Computed values

With HSE06 ΔSCF on r²SCAN+rVV10 geometries, we obtain for a surface Si atom (bonded to 3 Si, and to Cl of the adsorbate; 0.3 Å below the adsorbate-free surface's top heavy atom) beside reacted BCl3 (split into BCl2 (on Si) and Cl (on Si)) on bare Si(100), with buckled dimers (p(2×2)) (coverage 0.85 per nm²) (remark: its lab check passed, but had no case like this; other products may be lower) a core-level Si 2p3/2 binding energy (from the vacuum level of the adsorbate-free surface, calibrated to one measured line) of 105.17 eV and a core-level Si 2p3/2 binding-energy shift (relative to the substrate's own line) of 0.88 eV.